Simulation summary

| formula | case | theory | remark | result |
|---|---|---|---|---|
| non-crystalline Ga<sub>2</sub>O<sub>3</sub> | Ga atom (neighbours O at 1.85, 1.87, 1.90 and 1.95 Å; nearest metal Ga at 2.85 Å; 2.15 Å from the defect) at an O vacancy (charge +2; the missing O was bonded to 3 Ga; nearest metals Ga at 2.1 Å, Ga at 2.1 Å, Ga at 2.2 Å, Ga at 3.1 Å and Ga at 3.1 Å) | HSE06 on r²SCAN geometries | such values missed their lab check; a learned potential made the glass | ⁷¹Ga C_Q 25.5 MHz; electric field gradient asymmetry parameter 0.26 |
| CuInP<sub>2</sub>Se<sub>6</sub> monolayer, CuInP<sub>2</sub>S<sub>6</sub> structure type | at -4% biaxial strain, in a form with the mobile ion in the middle plane, moved towards the other metal, on the polar form's lattice | r2SCAN meta-GGA | not checked against measurements | ΔE relative to the polar state 10.08 meV per 10-atom cell |